Q: What does PBEsol ΔSCF on r2SCAN+rVV10 geometries give for a C atom (in C12H14Hf; bonded to 3 C and Hf; one of 2 alike) of the adsorbed product of the step O-H* + O-Hf(MeCp)2(OMe)* → (O)2Hf(MeCp)2* + MeOH (earlier: Hf(MeCp)2Me(OMe) binds at O-H and loses Me as CH4) on am-SiO$_{2}$ with a surface OH concentration of 4.1 per nm² (adsorption density 0.69 nm⁻²) (remark: not checked against measurements; one small patch, and a learned potential made the glass; the surface is metastable, as it has a lower form; the product may have lower forms)?
A: The core-level C 1s binding-energy shift (relative to C bonded to 3 C and Hf in gaseous Hf(MeCp)2Me(OMe)) is 0.30 eV.

Task: estimate the PBEsol ΔSCF on r2SCAN+rVV10 geometries result for a C atom (bonded to H and 2 O, and to Mo of the surface) of intact adsorbed HCOOH on bare Mo(110) (coverage 0.89 per nm²) (remark: not checked against measurements).
Answer: core-level C 1s binding-energy shift (relative to C bonded to H and 2 O in gaseous HCOOH, after adding the adsorbate-free surface's work function) -4.58 eV